Ba1 Cu3 O12 Si4 in C2/m, #12; r²SCAN+U; theoretical band gap: 2.10 eV
Ba4 Cu3 Pt1 in Amm2, #38; r²SCAN; crystallographic density D<sub>x</sub>: 6.10 g/cm^3; signed distance to the hull of all other phases (positive above): 76 meV atom⁻¹; atomisation energy per atom: 3.42 eV atom⁻¹; Fermi-level density of states: 0.72 per eV per atom